Calculated properties

With DFT (r2SCAN), we obtain for MgBi4O9 in #13 a magnetic moment of 0.0 μB per atom.